| crystal | symmetry | system | theory | remark | result |
|---|---|---|---|---|---|
| α-Al2O3 | - | substitutional sodium on the aluminum site, charge -1, spin 1/2, about C1 symmetry, nucleus: O with 3 Al at 1.87 to 1.96 Å and 1 Na at 2.10 Å, with the most spin | r²SCAN on HSE06 geometries | in a test radical the isotropic part was over 25% off the all-electron value | isotropic ¹⁷O hyperfine constant A_iso -79.8 MHz; ¹⁷O anisotropic hfi parameter (A∥ − a)/2 -93.3 MHz |
| monoclinic HfO2 | - | complex of the copper interstitial and substitutional indium on the hafnium site, charge +1, spin 1/2, about C1 symmetry, nucleus: O with 1 Cu at 1.91 Å and 3 Hf at 2.13 to 2.20 Å, 1.91 Å from the atom with the most spin | PBEsol on HSE06 geometries | - | isotropic ¹⁷O hyperfine constant A_iso -26.2 MHz; ¹⁷O anisotropic hfi parameter (A∥ − a)/2 -18.1 MHz; ¹⁷O NQCC -3.45 MHz; spin density integrated over the atom's Voronoi cell 0.108 electrons |
| β-Ga2O3 | C2/m | substitutional lithium on the gallium site, charge -1, spin 1/2, on the Ga site with 4 O at a mean 1.84 Å, about Cs symmetry, nucleus: O with 2 Ga at 2.01 Å and 1 Li at 2.03 Å, with the most spin | HSE06 | - | isotropic ¹⁷O hyperfine constant A_iso -47.5 MHz; ¹⁷O anisotropic hfi parameter (A∥ − a)/2 -134 MHz; ¹⁷O NQCC -14.6 MHz; quadrupolar asymmetry parameter ηQ 0.24; spin density integrated over the atom's Voronoi cell 0.915 electrons; PAW-sphere s spin population of the atom 0.013 electrons |
| ordered Hf0.5Zr0.5O2 | Pc | substitutional sulfur on the oxygen site, polar orthorhombic phase, Hf and Zr in alternate (001) planes, charge +1, spin 1/2, on the O site with 2 Hf and 1 Zr at a mean 2.11 Å, about C1 symmetry, nucleus: O with 2 Hf at 2.05 to 2.26 Å and 1 Zr at 2.17 Å, 2.74 Å from the atom with the most spin | DD-PBE0 on HSE06 geometries | this charge is never the stable one | isotropic ¹⁷O hyperfine constant A_iso -27.0 MHz; ¹⁷O anisotropic hfi parameter (A∥ − a)/2 -18.0 MHz; ¹⁷O NQCC 2.05 MHz; spin density integrated over the atom's Voronoi cell 0.111 electrons |
| monoclinic ZrO2 | P21/c | La on Zr's site, charge +2, spin 3/2, about C1 symmetry, nucleus: O with 3 Zr at 2.09 to 2.27 Å and 1 O at 2.31 Å, 8.04 Å from the atom with the most spin | DD-PBE0 on HSE06 geometries | a lower, rearranged state exists | isotropic ¹⁷O hyperfine constant A_iso -16.8 MHz; ¹⁷O anisotropic hfi parameter (A∥ − a)/2 -22.3 MHz; ¹⁷O NQCC -6.99 MHz; spin density integrated over the atom's Voronoi cell 0.424 electrons |
| cubic Y2O3 | Ia-3 | Hf on Y's site next to Zr on Y's site, charge +1, spin 1/2, on the Y site with 6 O at a mean 2.28 Å and the Y site with 6 O at a mean 2.28 Å, about C1 symmetry, nucleus: O with 1 Zr at 2.13 Å and 3 Y at 2.26 to 2.33 Å, 2.13 Å from the atom with the most spin | r²SCAN on HSE06 geometries | in a test radical the isotropic part was over 25% off the all-electron value | isotropic ¹⁷O hyperfine constant A_iso -13.7 MHz; ¹⁷O anisotropic hfi parameter (A∥ − a)/2 -5.60 MHz |
| indium gallium zinc oxide InGaZnO4 | P2/m | complex of substitutional nitrogen on the oxygen site and substitutional nitrogen on the oxygen site, Ga and Zn ordered in rows, charge -1, spin 1/2, on the O site with 2 Ga and 2 Zn at a mean 2.03 Å and the O site with 2 Ga and 2 Zn at a mean 2.03 Å, about C1 symmetry, nucleus: O with 1 Ga at 1.84 Å and 2 Zn at 1.92 to 2.02 Å, 2.83 Å from the atom with the most spin | DD-PBE0 on HSE06 geometries | - | isotropic ¹⁷O hyperfine constant A_iso -12.3 MHz; ¹⁷O anisotropic hfi parameter (A∥ − a)/2 -6.89 MHz; spin density integrated over the atom's Voronoi cell 0.037 electrons |
| magnesium oxide MgO | Fm-3m | complex of substitutional nitrogen on the oxygen site and substitutional nitrogen on the oxygen site, charge +1, spin 1/2, about D2h symmetry, nucleus: O with 6 Mg at 1.95 to 2.14 Å, 3.16 Å from the atom with the most spin, mean of 4 alike | HSE06 | this charge is never the stable one | isotropic ¹⁷O hyperfine constant A_iso 0.68 MHz; ¹⁷O anisotropic hfi parameter (A∥ − a)/2 -0.13 MHz; ¹⁷O NQCC 0.58 MHz; quadrupolar asymmetry parameter ηQ 0.53; spin density integrated over the atom's Voronoi cell -0.001 electrons |